When wurtzite gallium nitride (space group P63mc) is calculated with PBE0@PBE, the calculated lowest direct bandgap is 3.859 eV. In the lab, it shows a band gap of 3.39 eV (wurtzite, 298 K).